Calculated properties

(110) CNNbTi surface (I4₁md), 4.6 Å thick film by BEEF-vdW -> density of states within about 0.2 eV of the Fermi energy 0.534 states/eV per atom
Cu₃La₂PdSn₄ (C222) by DFT-HSE06 -> density of states within about 0.4 eV of the Fermi energy 0.359 states/eV per atom
In2SnSe (I-42d), (110) surface, 6.7 Å film by WC (remark: doubtful: it includes the strain energy of another functional's geometry) -> surface formation energy 0.4 J/m2
ordered Hf₀.₅Zr₀.₅IrNi (Pm) by DFT-HSE06 -> theoretical band gap Eg 0.0 eV